Calculated properties

cubic gallium arsenide, Se–H defect pair (Se_As–H_i) by DFT (r2SCAN) => (0/2+) transition level above the valence band 0.13 eV